Calculated properties

[PBE0] Ba2Se3S (Pc) (remark: doubtful: it includes the strain energy of another functional's geometry): energy relative to the composition-weighted average of BaSe2 and BaS2 in their C2/c forms = 11.89 meV/atom
[PBE0] Ba4Se3S5 (P1) (remark: doubtful: it includes the strain energy of another functional's geometry): energy relative to the composition-weighted average of BaSe2 and BaS2 in their C2/c forms = 16.30 meV/atom